* Al [Fm3̄m, no. 225], F diffusing interstitially: r²SCAN + harmonic transition-state theory (remark: not checked against measurements; most of the impurity would be trapped at vacancies, so a measured diffusivity would be lower) log10 of the diffusion coefficient in m²/s at 100 °C -14.7, log10 of the diffusion coefficient in m²/s at 400 °C -11.2, log10 of the diffusion coefficient in m²/s at 800 °C -9.5, activation energy for diffusion from the Arrhenius slope at 400 °C 0.58 eV, base-10 logarithm of the Arrhenius prefactor for diffusion in m²/s at 400 °C -6.8
* the aqueous oxidation of the Si-H bond of Si(SiH3)(CH3)(OH)-H (a cluster model of silicon with carbon) by peracetic acid, 3 further explicit waters, etchant at 1 mol/L, multistep oxidation: ωB97M-V/C-PCM//B3LYP-D4 (remark: this method missed its lab check) Gibbs free energy of the reactant complex relative to the separated reactants at 25 °C 23.7 kJ mol⁻¹, ΔG of TS1 for Si-O bond formation at 25 °C with respect to the separate reactants 107.2 kJ mol⁻¹, relative Gibbs energy of the intermediate adduct (25 °C, separated reactants taken as zero) 96.2 kJ mol⁻¹, G(TS2) − G(separated reactants) at 25 °C (TS2: H–O formation, Si–H and O–O cleavage) 126.1 kJ mol⁻¹, relative Gibbs energy of the post-reaction complex (25 °C, separated reactants as zero) -429.5 kJ mol⁻¹
* CaIr2B2 [Fddd], r2SCAN structure, axes a < b < c: HSE06 + Boltzmann transport with a constant relaxation time (remark: the same calculation in r2SCAN missed its lab check on Hall coefficients for a constant mean free path; the mean Hall coefficient's sign depends on the scattering that is assumed; so anisotropic that a polycrystal's value can lie far from the mean) ordinary R_H at 295 K (H ∥ a, low-field limit, negative if electron-like) 8.42 ×10⁻¹⁰ m³/C, ordinary low-field Hall coefficient R_H for B ∥ b at 295 K (negative for electrons) 0.781 ×10⁻¹⁰ m³/C, R_H (ordinary, B → 0, B ∥ c, T = 295 K, negative if electron-like) -16.7 ×10⁻¹⁰ m³/C, direction-averaged ordinary low-field Hall coefficient R_H at 295 K (negative for electrons) -2.49 ×10⁻¹⁰ m³/C
* amorphous Si3N4 with 4.3 NH2 and 4.3 NH per nm², N atom (bonded to 2 C and Sn; one of 3 alike) of intact adsorbed Sn(NMe2)4, coverage 0.86 per nm²: PBEsol ΔSCF on r²SCAN+rVV10 geometries (remark: not checked against measurements; one small patch, and a learned potential made the glass; the surface is metastable, as it has a lower form; partly dissociated, with a bond stretched by over 18%; a bond of the surface opens) N 1s core-level shift (CLS) referenced to N with 2 C and one Sn as bonded neighbors in the isolated Sn(NMe2)4 molecule -0.99 eV